DFT (r2SCAN) run on SrGeF6 in Fm-3m, (110) surface, 11.9 Å film finished: theoretical smallest direct gap = 5.802 eV
DFT-LDA run on ordered Ga0.5Al0.5Sb in I-42d, (110) facet, slab thickness = 4.3 Å finished: theoretical smallest direct gap = 1.393 eV
hybrid DFT (HSE06) run on La2WN4 in Fddd, (001) facet, slab thickness = 6.6 Å finished: theoretical smallest direct gap = 2.228 eV
r2SCAN+D3(BJ)-ATM run on CdGa2HfO6 in P-3m1 finished: theoretical smallest direct gap = 1.725 eV
hybrid DFT (HSE06) run on SrO2 in Immm, (010) facet, slab thickness = 10.9 Å finished: theoretical smallest direct gap = 3.136 eV
TM run on Sr5SnSe6 in C2/m, (010) surface, 19.6 Å film finished: theoretical smallest direct gap = 1.962 eV
HSE06@PBE run on antifluorite Mg2Si, (111) facet, slab thickness = 7.3 Å finished: theoretical smallest direct gap = 1.790 eV [measured: bulk Mg2Si (fluorite, Fm-3m): smallest direct gap 2.1 eV (Γ15 to Γ1 transition, from optical spectra)]
DFT (r2SCAN) run on Rb2MgCl2Br2 in I4/mmm, (100) facet, slab thickness = 10.0 Å finished: theoretical smallest direct gap = 4.761 eV
hybrid DFT (HSE06) run on BaCaAsF in P4/nmm finished: theoretical smallest direct gap = 2.433 eV
N12-SX run on MgAg2SiSSe3 in Cm finished: theoretical smallest direct gap = 2.064 eV, hole mass (harmonic mean over directions) = 0.822 m_e
hybrid DFT (HSE06) run on ZrHgS2 in R-3m, (11-20) facet, slab thickness = 7.2 Å finished: theoretical smallest direct gap = 1.293 eV
hybrid DFT (HSE06) run on Fr2AgAuCl6 in I4/mmm, (100) surface, 7.2 Å film finished: theoretical smallest direct gap = 2.662 eV